Simulation summary

[PET-OMAD-S (machine-learned potential)] Al3GaSb3As (R3m): E_form = -0.17 eV atom⁻¹
[DFT-PBEsol] Li2AgPb, film with its surfaces parallel to the (110) planes, ~9 Å thick, outermost Pb replaced by Mg: DOS near EF (about ±0.2 eV) = 0.358 states/eV per atom
[DFT-PBEsol] (100)-oriented YSc2In3N6 surface (C2/m, monoclinic), 4.9 Å thick layer: average nearest-neighbour interatomic distance = 2.215 Å, slab thickness between the outermost nuclei = 3.587 Å, minimum atomic pair distance r_min = 2.092 Å
[DFT-r2SCAN] Si3Ge2Sn (Imm2, orthorhombic) (remark: doubtful: it includes the strain energy of another functional's geometry): E_form = 0.10 eV atom⁻¹